Simulation summary

formula, symmetry, case, theory, result
C20H14N2, P-1, at 1 GPa, DD-RSH-CAM, computed lowest direct band-gap energy E_dir 3.904 eV
Te2SeSO8, Cm, -, TASK, effective mass of electrons 0.60 m0